Simulation summary

We ran DFT (r2SCAN) on monoclinic MgRu4Ga11 (space group P2/m) and found that its calculated density is 7.03 g/cm³, its E_hull (compound itself excluded from the hull) is 32 meV/atom, its cohesion energy is 3.99 eV atom⁻¹ and its total DOS at the Fermi energy is 0.26 per eV per atom.